{"formula": "Cu3In2GaO6", "sg": "C2/m", "xc": "PET-OMat-S (machine-learned potential)", "volume [A^3/atom]": 13.2}